the reaction C6H6* → cyclo[CCHCHCHCHCH]* + H* on Mo/Si-terminated tetragonal MoSi2(110) by r2SCAN+rVV10//rev-vdW-DF2 (remark: the same calculation in rev-vdW-DF2 missed its lab check) -> activation energy (Ea) relative to the adsorbed reactant state 0.80 eV, transition-state energy relative to the gas-phase reactant -0.01 eV
RuCl4(a) → RuCl3(a) + Cl(a) on the Ru(0001) surface with a preadsorbed aluminum density of 13.8 atoms/nm², slab area 1.02 × 10⁻¹⁴ cm² per cell by rev-vdW-DF2 (remark: this method missed its lab check on clean surfaces' barriers; further bonds break past the saddle) -> activation energy (Ea) relative to the adsorbed reactant state 0.36 eV, transition-state energy relative to the gas-phase reactant -5.48 eV, coverage-induced shift of the transition-state energy from its clean-surface value, both relative to the gas phase 0.43 eV
surface reaction MoOCl3_ads → MoCl3_ads + O_ads on Mo(110) with 10.7 × 10¹⁴ cm⁻² of preadsorbed NH, slab area 1.12 × 10⁻¹⁴ cm² per cell by r2SCAN+rVV10//rev-vdW-DF2 (remark: the same calculation in rev-vdW-DF2 missed its lab check on clean surfaces' barriers; the layer rearranges into a higher form than its reference, and a lower one may exist; it may split as it lands; further bonds break past the saddle) -> activation energy (Ea) relative to the adsorbed reactant state 1.12 eV
the reaction Si(CH3)2(CHCH2)* → Si(CH3)(CHCH2)* + CH3* on Al/Cu-terminated η2-CuAl(001) (axes b < c < a) by rev-vdW-DF2 (remark: this method missed its lab check; the saddle has no imaginary mode on a rigid slab; the surface itself rearranges) -> activation energy (Ea) relative to the adsorbed reactant state 1.15 eV
reaction ZrCpCl3* → ZrCl3* + (Cp)* on Si-terminated ZrSi2(021) (axes c < a < b) by RPBE//rev-vdW-DF2 (remark: the reactant is unbound in this method, so this means little) -> activation energy (Ea) relative to the adsorbed reactant state 1.56 eV
*Ta(CH3)3Cl2 decomposition to *Ta(CH3)2Cl2 + *CH3 over the Si-terminated (10-12) facet of TaSi2 already covered by 17.7 Ta adatoms per nm², slab area 1.53 × 10⁻¹⁴ cm² per cell by RPBE//rev-vdW-DF2 (remark: the surface itself rearranges; it may split as it lands; the layer has a lower arrangement that the search missed; the saddle is mainly another motion than the bond's breaking) -> activation energy (Ea) relative to the adsorbed reactant state 0.47 eV
loss of Cl from adsorbed Al(N(CH3)2)Cl to the Al-terminated (110) surface of D023 ZrAl3, leaving Al(N(CH3)2)* by RPBE//rev-vdW-DF2 -> activation energy (Ea) relative to the adsorbed reactant state 0.59 eV
CHNH2* dissociation into NH2* + CH* on ScSi(010) with a mixed Sc/Si termination (c < a < b) by r2SCAN+rVV10//rev-vdW-DF2 (remark: the same calculation in rev-vdW-DF2 missed its lab check) -> activation energy (Ea) relative to the adsorbed reactant state 0.58 eV
the reaction SiH2I2* → SiHI2* + H* on Si-terminated NbSi2(10-12) precovered with 13.7 Si per nm², 1.53 nm² cell by RPBE//rev-vdW-DF2 (remark: the layer has a lower arrangement that the search missed; the reactant is unbound in this method, so this means little) -> activation energy (Ea) relative to the adsorbed reactant state 0.62 eV
reaction Rh(C2H4)2(acac)* → Rh(C2H4)2* + acac* on Rh(211) precovered with 11.2 H per nm², 1.78 nm² cell, acac: acetylacetonate by r2SCAN+rVV10//rev-vdW-DF2 (remark: the same calculation in rev-vdW-DF2 missed its lab check on clean surfaces' barriers; the slab's lower magnetic state isn't used) -> activation energy (Ea) relative to the adsorbed reactant state 0.56 eV, transition-state energy relative to the gas-phase reactant -2.13 eV, coverage-induced shift of the transition-state energy from its clean-surface value, both relative to the gas phase 0.72 eV
the reaction SiCl2CH3* → CH3* + SiCl2* on Si-terminated Mo5Si3(110) by optB88-vdW//rev-vdW-DF2 (remark: the same calculation in rev-vdW-DF2 missed its lab check) -> activation energy (Ea) relative to the adsorbed reactant state 1.27 eV
reaction Ti(CH3)2Cp2* → Ti(CH2)(CH3)Cp2* + H* on N/Ti-terminated TiN(100) by optB88-vdW//rev-vdW-DF2 (remark: the same calculation in rev-vdW-DF2 missed its lab check) -> activation energy (Ea) relative to the adsorbed reactant state 1.25 eV, transition-state energy relative to the gas-phase reactant 0.20 eV
HCN(ads) → CH(ads) + N(ads) on RuAl(110) with mixed Al/Ru termination by rev-vdW-DF2 (remark: this method missed its lab check) -> activation energy (Ea) relative to the adsorbed reactant state 1.43 eV, transition-state energy relative to the gas-phase reactant -0.85 eV
elementary step AlCl3I* → AlCl3* + I* on the Al/Cu-terminated θ-CuAl2(101) surface by r2SCAN+rVV10//rev-vdW-DF2 (remark: the same calculation in rev-vdW-DF2 missed its lab check; the top lies below the separated reactants or products) -> activation energy (Ea) relative to the adsorbed reactant state -0.01 eV
surface reaction SiH3N(CH3)2* → SiH2N(CH3)2* + H* on the silicon-terminated (111) face of C54-phase TiSi2 at an initial C6H6 coverage of 1.7 per nm², slab area 1.82 × 10⁻¹⁴ cm² per cell by RPBE//rev-vdW-DF2 -> activation energy (Ea) relative to the adsorbed reactant state 0.07 eV
SiH3Cl* → SiH2Cl* + H* on Ru/Si-terminated CsCl-type RuSi(110) with 13.4 O/nm² preadsorbed, slab area 0.97 × 10⁻¹⁴ cm² per cell by rev-vdW-DF2 (remark: this method missed its lab check on clean surfaces' barriers; the surface itself rearranges; the layer rearranges into a lower form than its reference; it may split as it lands; the layer has a lower arrangement that the search missed; counts from the reactant's rearranged layer; may include a further rebuilding of the surface) -> activation energy (Ea) relative to the adsorbed reactant state 1.58 eV